First-principles data

| Compound | System | Functional | Remark | Result |
|---|---|---|---|---|
| amorphous SiBCN with 8% H (modelled as Si28B24N54C8H10) | reaction B-C + HBr → B-Br + H-C of one molecule with one B-C bond, at one 1.57 Å bond picked as typical, with the attacked B bonded to 2 N and 1 C, and the leaving C to 2 B and 2 Si at angles of 108°, 113° and 114° to the bond, before the molecule comes | r2SCAN+rVV10 | the glass is a bond-switching model | atoms-in-molecules (AIM) charge on the B undergoing attack 2.14 e; atoms-in-molecules (AIM) net charge of the leaving carbon -2.72 e |
| Si28B6P4O75 glass (a borophosphosilicate with Si, B and P in the atomic proportions 14:3:2) | reaction B-O + CH3OH → B-OCH3 + H-O of one molecule with one B-O bond, at one 1.38 Å bond picked for a low transition state, with the attacked B bonded to 3 O, and the leaving O to 1 B and 1 Si at an angle of 127° to the bond, before the molecule comes | r2SCAN+rVV10 | the glass is a bond-switching model | atoms-in-molecules (AIM) charge on the B undergoing attack 2.41 e; atoms-in-molecules (AIM) net charge of the leaving oxygen -1.63 e |